Task: estimate the RS-DDH result for ordered AlP0.25As0.25Sb0.5 (Cm) (uniaxial strain ε = +1.5% along [001]).
Answer: calculated direct gap Eg,dir 1.567 eV

Q: What does r2SCAN+rVV10 give for carbon disulfide (CS2) (Cmce) (ε_biax = -2.4% in the (001) plane)?
A: The calculated direct gap Eg,dir is 3.235 eV.

Task: estimate the GW (G0W0@r2SCAN) result for BaSnO3 (R-3) (at 10 GPa).
Answer: calculated direct gap Eg,dir 5.606 eV
In the lab, BaSnO3 (Pm-3m) at ambient pressure shows a smallest direct gap of 3.5 eV (single crystal, onset of direct absorption, approximate, ellipsometry).

Q: What does HSE06 give for CaBiSe2Br (C2/m)?
A: The calculated direct gap Eg,dir is 2.562 eV.

Q: What does N12-SX give for Bi2SO6 (Cmce)?
A: The calculated direct gap Eg,dir is 2.618 eV and the median optical excitation energy is 7.819 eV.

Q: What does r²SCAN give for InAl2P2As (P3m1)?
A: The calculated direct gap Eg,dir is 1.359 eV.

Task: estimate the HSE06+D3(BJ) result for Mg2In2Se3Te2 (P-3m1) (on the lattice of Mg2In2S3Te2).
Answer: calculated direct gap Eg,dir 2.258 eV

Q: What does PBEsol give for lithium hydrogen selenide (LiHSe) (Cc)?
A: The calculated direct gap Eg,dir is 2.595 eV.

Q: What does HSE06 give for ordered CsTa0.75Nb0.25O3 (Im-3m)?
A: The calculated direct gap Eg,dir is 2.885 eV.

Q: What does LDA give for Sn2H2Cl4 (P21/c)?
A: The calculated direct gap Eg,dir is 3.109 eV.

Q: What does PBEsol give for the sodium lithium tungsten oxide NaLiWO4 (I-4) (cell parameters taken from NaLiCrO4)?
A: The calculated direct gap Eg,dir is 5.202 eV.

Q: What does HSE06 give for high-temperature La2WO6 (ε_biax = -0.75% in the (001) plane)?
A: The calculated direct gap Eg,dir is 4.371 eV and the harmonic mean of the directional hole effective masses is 2.505 m_0.

Q: What does DSH give for indium vanadate (InVO4) (Cmcm) (under 15 GPa)?
A: The calculated direct gap Eg,dir is 5.035 eV.

Q: What does r2SCAN0 give for Al2B3P4As (R3m) (ε_biax = -3% in the (0001) plane)?
A: The calculated direct gap Eg,dir is 2.859 eV.

Q: What does HSE06 give for the silver phosphide Ag3P11 (Cm) (under 1.5 GPa)?
A: The calculated direct gap Eg,dir is 1.892 eV.

Q: What does GW (G0W0@HSE06) give for the indium gallium aluminum arsenide In2Ga3AlAs6 (C222) (ε_biax = -1.5% in the (001) plane)?
A: The calculated direct gap Eg,dir is 1.380 eV.

Task: estimate the HSE06 result for calcium metaniobate (CaNb2O6) (Pbcn).
Answer: calculated direct gap Eg,dir 5.404 eV

Task: estimate the r²SCAN result for Ga2B2P3Sb (R3m) ((0001) biaxial strain, ε∥ = +4.5%, ε⊥ = 0).
Answer: calculated direct gap Eg,dir 0.335 eV

Q: What does GW (G0W0@HSE06) give for TiSn3S7Se (R3m) (-2% uniaxial strain along [0001])?
A: The calculated direct gap Eg,dir is 1.552 eV.

Q: What does HSE06 give for ordered Mg0.6Zn0.4S0.2Te0.8 (R3m) (cell parameters taken from Cd3Zn2STe4)?
A: The calculated direct gap Eg,dir is 1.619 eV.

Task: estimate the evGW0@r2SCAN result for selenium trioxide (SeO3) (P-42_1c) (under 2 GPa).
Answer: calculated direct gap Eg,dir 5.691 eV

Task: estimate the rev-vdW-DF2 result for ordered In0.5Al0.5Sb (R3m) (ε_biax = -1% in the (0001) plane).
Answer: calculated direct gap Eg,dir 0.176 eV

Q: What does HSE06 give for ordered Zn0.2Cd0.8S0.8Se0.2 (P1) (uniaxial strain ε = -1.5% along [010])?
A: The calculated direct gap Eg,dir is 2.096 eV, the energy relative to the unstrained structure is 1.138 meV/atom and the tension-positive uniaxial stress is -0.844 GPa.

Task: estimate the HSE12 result for Li2CdSiS2Se2 (Cc) (ε_biax = -0.75% in the (001) plane).
Answer: calculated direct gap Eg,dir 3.448 eV